{"formula": "PdSe2Br6", "sg": "P-1", "case": "at 4 GPa", "xc": "rVV10", "cell volume per atom [Å3/atom]": 26.0}
{"formula": "C2INO", "sg": "P-1", "xc": "LDA", "calculated band-gap energy [eV]": 2.21}
{"formula": "B2 ruthenium aluminide", "sg": "Pm-3m", "case": "-1.2% strain applied along the [001] axis", "xc": "r2SCAN+SOC", "mean density of states in a window of roughly ±0.2 eV centred on E_F [states/eV per atom]": 0.743, "mean Fermi speed [10⁵ m/s]": 5.778, "direction-averaged Drude plasma frequency [eV]": 7.927, "in-plane Drude plasma frequency [eV]": 7.911, "unscreened plasma frequency along c [eV]": 7.957, "ρ × λ (directional average) [10⁻¹⁶ Ω m²]": 5.663}
{"formula": "B2Al2N3As", "sg": "Pmm2", "xc": "SevenNet-l3i5 (machine-learned potential)", "remark": "doubtful: it relaxed to a cell whose proportions differ from the given one's by over 8%", "cell volume per atom [Å3/atom]": 10.2}
{"formula": "Ca2SiSe4", "sg": "Ama2", "xc": "HSE", "calculated band-gap energy [eV]": 3.30}
{"formula": "HgP2", "sg": "I4122", "xc": "GGA-PBEsol", "second-order elastic constant C33 [GPa]": 107.1, "second-order elastic constant C44 [GPa]": 3.06, "Voigt-Reuss-Hill Poisson ratio ν_VRH": 0.404}
{"formula": "In5As4Sb", "sg": "I-4m2", "case": "+0.8% uniaxial strain along [001]", "xc": "SOGGA", "cell volume per atom [Å3/atom]": 29.2}
{"formula": "Sr3Al2As4", "sg": "C2/c", "case": "external pressure of 1 GPa", "xc": "HSE", "calculated minimum vertical band gap [eV]": 1.764}
{"formula": "ordered In0.125Ga0.5Al0.375As", "sg": "R3m", "xc": "r²SCAN", "lowest zone-centre optic mode frequency (negative when imaginary) [cm^-1]": 31.06, "average κ_L at 300 K [W/(m·K)]": 22.70, "basal-plane (⊥ c) lattice thermal conductivity at T = 300 K [W/(m·K)]": 27.46, "κ_L,c(300 K) [W/(m·K)]": 13.16, "directionally averaged lattice thermal conductivity at 300 K without isotope scattering [W/(m·K)]": 22.95}
{"formula": "AuPdSn", "sg": "P4/nmm", "xc": "PET-OMAD-S (machine-learned potential)", "lowest zone-centre optic mode frequency (negative when imaginary) [cm^-1]": 49.57}
{"formula": "MgHgZnS3", "sg": "Imm2", "xc": "GGA-PBEsol", "remark": "doubtful", "orientationally averaged electronic relative permittivity ε_r,∞": 6.349, "n_∞ (orientational average)": 2.520}
{"formula": "MgYSn2", "sg": "P4/mmm", "case": "shear strain of +0.75% between the [001] and [110] directions", "xc": "HISS", "mean density of states in a window of roughly ±0.2 eV centred on E_F [states/eV per atom]": 0.444, "mean Fermi speed [10⁵ m/s]": 7.231, "strain energy [meV atom⁻¹]": 0.123, "shear stress σ_s [GPa]": 0.164}
{"formula": "MgSc2GeO6", "sg": "P-3m1", "case": "under biaxial strain of -0.8% in the (0001) plane", "xc": "LDA", "cell volume per atom [Å3/atom]": 11.3}
{"formula": "MgSc2Pd3", "sg": "P4/mmm", "case": "+2.4% strain applied along the [110] axis", "xc": "r²SCAN", "remark": "doubtful", "mean density of states in a window of roughly ±0.2 eV centred on E_F [states/eV per atom]": 0.465}
{"formula": "ordered PbGe0.5Si0.5S4", "sg": "C2/m", "xc": "HSE", "cell volume per atom [Å3/atom]": 21.7}
{"formula": "Zr3RuCd2", "sg": "P4/mmm", "xc": "PET-OMat-S (machine-learned potential)", "second-order elastic constant C44 [GPa]": 26.93, "Voigt-Reuss-Hill Poisson ratio ν_VRH": 0.386, "aggregate compressional wave velocity V_P [km/s]": 4.090, "polycrystalline transverse sound velocity [km/s]": 1.764, "Debye temperature (elastic) [K]": 216.8}
{"formula": "silicon carbide", "sg": "P-6m2", "case": "-1% strain applied along the [11-20] axis", "xc": "HSE", "calculated minimum vertical band gap [eV]": 2.838, "measured": "unstrained SiC (3C, F-43m): smallest direct gap = 6.0 eV (298 K)"}
{"formula": "Hf2InN", "sg": "R3m", "xc": "HSE", "formation energy per atom [eV per atom]": -1.06}
{"formula": "CdPtNiPb", "sg": "F-43m", "xc": "r2SCAN-L", "mean density of states in a window of roughly ±0.2 eV centred on E_F [states/eV per atom]": 0.549, "mean Fermi speed [10⁵ m/s]": 5.395}
{"formula": "BaSr3C8", "sg": "C2", "xc": "optB88-vdW", "remark": "doubtful: it includes the strain energy of another functional's geometry", "formation energy per atom [eV per atom]": -0.21}
{"formula": "BiSb3Se4Te2", "sg": "R3m", "xc": "r2SCAN+rVV10", "harmonic average of the effective mass of holes over crystal directions [m_0]": 0.301}
{"formula": "HfMnFe6Al4", "sg": "C2/m", "xc": "MACE-MPA-0 (machine-learned potential)", "formation energy per atom [eV per atom]": -0.24}
{"formula": "ordered MnFe2Al0.5In2.5", "sg": "I4/mmm", "xc": "GGA-PBEsol", "B_0 [GPa]": 102}
{"formula": "ZnAlSbTe", "sg": "R3m", "case": "+2% uniaxial strain along [1-100], other dimensions held", "xc": "GGA-PBEsol", "remark": "without LO-TO splitting", "ω_max(Γ) [cm^-1]": 311}